With r²SCAN, we obtain for P bound to the Al vacancy in Al$_3$Ru$_2$ (space group I4/mmm) (the lowest of the inequivalent Al sites, P next to 5 Ru and 5 Al) a shortest P-Ru distance of 2.38 Å, a shortest P-Al distance of 2.71 Å and a distance of P from the nearest ideal Al site (a vacated one) of 0.05 Å.